Calculated properties

formula  symmetry  functional  volume [Å³ per atom]
tetragonal HfZrCN  P4mm  OFR2  12.2
rhombohedral ZrTiNi2Si2  R3m  DFT-HSE06  15.0